Simulation summary

We ran PW6B95-D3(BJ)//ωB97X-D3(BJ) on the gas-phase reaction Si(CH3)3(NHSi(CH3)3) + SiH(OSiH3)3 → Si(CH3)3(Si(OSiH3)3) + Si(CH3)3(NH2) (second reactant: a molecular model of a hydride; surface modeled: silica) (remark: not checked against measurements) and found that its enthalpy of reaction at 298 K is 81.1 kJ mol⁻¹. When an isolated pair of neutral K and Se atoms (lowest electronic state found) is calculated with scalar-relativistic r2SCAN, the HOMO energy at 1.1 Å is -2.66 eV, the HOMO energy at 1.2 Å is -2.66 eV, the HOMO energy at 1.3 Å is -2.66 eV, the HOMO energy at 1.4 Å is -2.69 eV, the HOMO energy at 1.5 Å is -2.65 eV and the HOMO energy at 1.6 Å is -2.70 eV. We ran HSE06-D3(BJ)//r2SCAN+rVV10 on RuO4 adsorbed on a full inhibitor layer of butylphosphonic acid (bound by BuPO3H2 + OH* → PC4H10O3* + H2O; 0.7 per nm²) on methyl-terminated amorphous SiO₂ with residual OH (2.8 Si-CH₃ and 1.4 OH per nm²), a model of SiOCH (surface cell area 1.45 nm²) (remark: not checked against measurements; one patch of a glass that a learned potential made; the slab may have a lower form) and found that its non-dissociative adsorption energy (negative if bound) is -0.48 eV. We ran r2SCAN+rVV10 on a free-standing (100) film of 4 cation layers cut from α-PbO2-type (Pbcn) TiO2 (indexed on a 4.5 × 5.5 × 4.9 Å cell, bare) (remark: not checked against measurements) and found that its E_surf (mean of both faces) is 1.7 J/m2 and its magnitude of the vacuum potential step across the slab is 0.00 eV. When cubic metallic rhodium [Fm-3m] (uniaxial tension along [100] superimposed on a constant hydrostatic pressure of 4 GPa, other stress components relaxed, stress and strain relative to the hydrostatic state) is calculated with r²SCAN (remark: run without spin, though a magnetic state lies lower at the highest stress), the dilatation at 1% applied strain in tension is 0.4 %, the dilatation at 2.5% applied strain in tension is 1.0 %, the dilatation at 5% applied strain in tension is 2.1 %, the dilatation at 7.5% applied strain in tension is 3.3 % and the dilatation at 10% applied strain in tension is 4.5 %. We ran optB88-vdW//r2SCAN+rVV10 on MoCl5 adsorbed on a full inhibitor layer of phenol (bound by phenol + OH* → C6H5O* + H2O; 3.6 per nm²) on a-Al₂O₃ with an OH site density of 7.2 sites/nm² (surface cell area 1.11 nm²) (remark: not checked against measurements; one patch of a glass that a learned potential made; the slab has a lower form) and found that its non-dissociative adsorption energy (negative if bound) is -0.86 eV. When the initial uptake of HfCl4 after the inhibitor pyrrole (100 Pa; a layer with a one-molecule gap in each cell wherever it stays) on clean (111) surface of copper in comparison with amorphous HfO₂ bearing 6.7 OH per square nanometer (under 10 Pa of precursor) is calculated with transition-state theory on r2SCAN+rVV10 (no better than guessing on published processes) (remark: this method missed its lab check on sticking probabilities; first steps on ideal surfaces, not a film's selectivity; one patch of a glass that a learned potential made; this approach missed its lab check on selectivity; uptake on Cu(111) is rough; uptake on HfO2 is rough), the log10 of the relative uptake rate on Cu(111) versus HfO₂ at 150 °C is 0.0. When the gas-phase dissociative electron attachment e⁻ + SnMeI2 → SnI2 + CH3⁻ is calculated with PBE0-D3(BJ)//ωB97X-D3(BJ) (remark: not checked against measurements), the thermochemical threshold Eth(0 K) is 1.19 eV. We ran CCSD(T)//ωB97X-D3(BJ) on the gas-phase dissociation AsH2(NCO) → AsH2 + NCO (remark: not checked against measurements) and found that its D_0 is 3.17 eV. We ran ωB97X-D3(BJ) on the product complex that precedes separation into Si(OCH₂)(OCH₃)₂(CH₂CH₂CH₃) and Si(OH)(OSiH₃)₃ in the vapor-phase Si(OCH₃)₃(CH₂CH₂CH₃) + Si(O)(OSiH₃)₃ reaction (doublet; second reactant: a molecular model of a non-bridging oxygen, which is an Si-O radical; surface modeled: silica) and found that its entropy with respect to the infinitely separated reactants (298 K, 1 bar) is -232.7 J/(mol K), its Hirshfeld charge of the first reactant fragment is 0.29 e and its summed atomic spin populations Σρ_spin of the reactant 1 fragment is 0.97. When cubic LiIrIn₂ [Fm-3m] is calculated with r2SCAN + Boltzmann transport (remark: this method missed its lab check), the intrinsic (phonon-limited) resistivity ρ at 295 K is 8.98 uOhm cm, the intrinsic (phonon-limited) resistivity ρ at 373 K is 11.5 uOhm cm and the intrinsic (phonon-limited) resistivity ρ at 673 K is 20.9 uOhm cm. When gaseous VMe2 (name: dimethylvanadium) is calculated with ωB97M-V//ωB97X-D3(BJ), the V-centred 3d character of the orbital holding the additional electron in the structurally relaxed anion is 77 %, the V-centred 4s character of the orbital holding the additional electron in the structurally relaxed anion is 14 %, the weight of the relaxed anion's excess-electron orbital outside the span of the occupied free-atom shells is 6 % and the rms radius of the added electron's orbital at the anion equilibrium geometry is 1.6 Å. We ran GGA-PBEsol on the Σ3 (112)[1-10] symmetric tilt grain boundary in bcc Mo (pulled along its normal at 0 K with the lateral lattice held, 20-site bicrystal 2.7 Å across at its narrowest with boundaries 13 Å apart, 450 eV cutoff) (remark: not checked against measurements; usually a few % past an instability) and found that its highest normal stress reached in ideal tensile deformation is 42.7 GPa. When YAu [Cmcm] (r2SCAN structure, axes a < c < b) is calculated with GGA-PBEsol, the average Fermi velocity is 4.53 ×10⁵ m/s. We ran ωB97X-D3(BJ) on the gas-phase TS connecting the reactants HfI₄ and Si(CH₃)(OSiH₃)₃ with the products Hf(CH₃)I₃ and SiI(OSiH₃)₃ (singlet path; second reactant: a molecular model of a methyl; surface modeled: a low-k organosilicate) (remark: another of the model's groups binds in the highest saddle, which may lie too low) and found that its imaginary frequency magnitude is 150 1/cm, its length of the additional Hf-H bond between the two reactants is 2.33 Å, its Mayer bond order for the additional inter-reactant Hf-H bond is 0.13, its length of the additional Hf-Si bond between the two reactants is 2.96 Å, its Mayer bond order for the additional inter-reactant Hf-Si bond is 0.14 and its length of the additional Hf-O bond between the two reactants is 2.25 Å. We ran PBEsol on HSE06 geometries on N_O-V_O in orthorhombic hafnium dioxide [Pca2₁] (charge 0, spin 1/2, on the O site with 3 Hf at a mean 2.10 Å and the O site with 4 Hf at a mean 2.18 Å, about C1 symmetry, nucleus: Hf with 6 O at 2.10 to 2.21 Å, with the most spin) (remark: hardly checked against measurements for such a metal; the electron may be partly the host's own; the orbital term is left out, and may be large; the isotropic part lacks core polarization) and found that its ¹⁷⁷Hf isotropic hyperfine parameter a_iso is 233 MHz and its b(¹⁷⁷Hf) in A∥ = a + 2b is 14.5 MHz. We ran PBEsol on r2SCAN+rVV10 geometries on Sn substituting for Al at the 180° domain wall on (10-10) in wurtzite AlN (zigzag inversion domain boundary (IDB*), charge state q = +1, one defect per 93 Å² of wall, planar wall motion) (remark: not checked against measurements; uncorrected for its images' field, which can attract the wall) and found that its activation energy for the domain wall to step through the defect (easier direction) is 2.775 eV, its activation energy for the domain wall to step through the defect (harder direction) is 2.841 eV, its overall energy barrier for the domain wall to pass the defect, easier direction is 2.971 eV and its overall energy barrier for the domain wall to pass the defect, harder direction is 2.984 eV. We ran r²SCAN on molecular N₂ at an interstitial site in a-InGaZnO₄ (N₂ molecule with both N atoms unattached to metals, charge state 0) (remark: a learned potential made the glass) and found that its N–N bond length is 1.094 Å, its ω_max of the defect (harmonic, host fixed) is 2393 1/cm and its average Bader charge of those N atoms is -0.04 e. When the reaction MoO(NH3)Cl* → MoOCl* + NH3* on Mo/N-terminated β-Mo2N(001) is calculated with rev-vdW-DF2, the Mo-N bond length in the transition state (breaking bond) is 2.67 Å, the abs(ν_imag) at the TS, rigid slab is 158 1/cm, the q_ads(TS), net Bader charge is -0.65 e and the zero-point vibrational energy correction to the forward reaction barrier is -0.05 eV. When N2O adsorbed on bare RuAl(110) (coverage 1.00 per nm², intact) is calculated with r2SCAN+rVV10 (remark: at best metastable, as a reacted form is lower in r2SCAN+rVV10), the energy cost of deforming the surface to its adsorbed geometry is 0.22 eV, the distortion energy of the adsorbate, E_dist,ads is 3.15 eV, the interaction energy of adsorbate and substrate frozen in their adsorbed geometries is -4.55 eV, the adsorption energy contribution from nonlocal vdW correlation is -0.21 eV, the change in vibrational zero-point energy (ZPE) due to adsorption is -0.03 eV and the highest adsorbate harmonic frequency is 1519 1/cm. We ran LAK on r2SCAN geometries on an In atom (bonded to 6 O; 3.83 Å from the defect) at an O vacancy holding one H (charge -1; as H on metal; the missing O was bonded to 1 Ga and 2 Zn; nearest metals Zn at 2.0 Å, Zn at 2.0 Å, Ga at 2.1 Å, In at 2.6 Å and Ga at 3.3 Å) in amorphous In-Ga-Zn oxide (In:Ga:Zn = 5:1:3) (remark: such values missed their lab check, which had only other elements; a learned potential made the glass; metals trap two of the electrons, and in HSE06 such forms are almost never as stable as charge +1) and found that its QCC C_Q for In-115 is 125 MHz. When the gas-phase reaction Al(C2H5)2(MeCp) → Al(C2H5)(MeCp)(CH2) + CH3 is calculated with a collision-limit estimate on ωB97M(2)//PBE0-D3(BJ) with Lindemann falloff (remark: not checked against measurements), the log k upper limit (base 10, k in s⁻¹) at 300 °C and 100 Pa N₂ is -12.7. When the As + Rh system (two neutral atoms in free space) (lowest state found, E(AB) − E(A) − E(B)) is calculated with scalar-relativistic CCSD(T) (remark: not checked against measurements), the V(r = 1.6 Å) is 5.181 eV, the V(r = 1.8 Å) is -0.827 eV and the V(r = 2 Å) is -2.630 eV. When the gas-phase reaction Sc(SiH3)3 → Sc(SiH3)2 + SiH3 is calculated with ωB97M-V//PBE0-D3(BJ) (remark: not checked against measurements), the ΔH_diss(298 K) of the bond is 206.0 kJ mol⁻¹, the reaction free energy at 298 K and 1 bar is 168 kJ mol⁻¹, the reaction free energy at 500 K and 1 bar is 139 kJ mol⁻¹ and the reaction free energy at 700 K and 1 bar is 112 kJ mol⁻¹. When anti-aligned bilayer SnS₂ under interlayer sliding (initial stacking AbC AcB, final stacking AbC BaC) (at 2 GPa vertical pressure, sites listed from the bottom up, capitals for anions) is calculated with optB86b-vdW (remark: not checked against measurements), the a (fixed at the monolayer value) is 3.669 Å, the change in the potential step ΔV = V(vacuum above) − V(vacuum below) is -76.0 mV, the half the magnitude of the change in 2D out-of-plane polarization on switching is 0.336 pC/m, the C11 (2D, monolayer) is 73.3 N/m and the C12 (2D, monolayer) is 17.4 N/m. We ran detailed balance with unit sticking on optB88-vdW//rev-vdW-DF2 on SiH3CH3 adsorbed on Si/Ti-terminated Ti5Si3(0001) (remark: the same calculation in rev-vdW-DF2 missed its lab check on binding energies; the program warned about an electronic state) and found that its log10 of the thermal desorption rate constant k_des in s⁻¹ at 200 °C is -7.8, its log10 of the thermal desorption rate constant k_des in s⁻¹ at 300 °C is -3.5 and its log10 of the thermal desorption rate constant k_des in s⁻¹ at 400 °C is -0.5. When V_N-V_Si in β-trisilicon tetranitride (3-coordinate N site, mean N–Si bond length 1.73 Å, spin-only moments 0 μB (charge -1) and 1 μB (charge -2), charge -1 in a higher-lying local minimum) is calculated with DD-r2SCAN (remark: a lower electronic state was found; one charge is never the lowest (negative U)), the configuration coordinate displacement ΔQ for the -1/-2 transition is 0.78 amu^½ Å and the maximum atomic displacement between charge states -1 and -2 is 0.10 Å. When half-Heusler LiInSn [F-43m] (crystal structure from r2SCAN) is calculated with PBEsol + Boltzmann transport with a constant mean free path (remark: the same calculation in r2SCAN missed its lab check), the ordinary Hall coefficient R0 in the weak-field limit at 295 K (negative for electron-like carriers) is -13.9 ×10⁻¹⁰ m³/C. We ran GGA-PBEsol on the perovskite phase of NaNbO₃ (R3c, cell relaxed at zero pressure, pseudocubic frame with a ≤ b ≤ c) (remark: not checked against measurements; functionals give different space groups) and found that its average a-axis polar displacement of niobium atoms is 0.115 Å, its b component of the average Nb polar displacement is 0.115 Å and its average Nb polar off-centering along c is 0.115 Å. We ran rev-vdW-DF2 on an adlayer of NH2 on Co/Si-terminated CoSi(100) (1.17 nm² cell) (remark: not checked against measurements) and found that its average formation energy per adsorbate at a coverage of 0.9 nm⁻², relative to gas-phase NH₃ and H₂ is -0.94 eV, its average formation energy per adsorbate at a coverage of 3.4 nm⁻², relative to gas-phase NH₃ and H₂ is -0.84 eV, its average formation energy per adsorbate at a coverage of 5.1 nm⁻², relative to gas-phase NH₃ and H₂ is -0.77 eV and its average formation energy per adsorbate at a coverage of 6.8 nm⁻², relative to gas-phase NH₃ and H₂ is -0.56 eV. We ran optB88-vdW//rev-vdW-DF2 on the conversion of adsorbed Cp to adsorbed CHCHCHCHCH on Ru(0001) (remark: the same calculation in rev-vdW-DF2 missed its lab check) and found that its activation energy from the adsorbed reactant is 0.95 eV. We ran HSE on a C dangling bond (backed by three C) near the interface of SiO2 on diamond(111) (0.7 Å into the diamond from interface 1, total charge 0, reaction: C• + H2 → C-H + H) (remark: one path at one site in one model; not checked against measurements) and found that its forward activation energy is 0.60 eV, its reverse barrier is 0.58 eV and its reaction energy is 0.02 eV.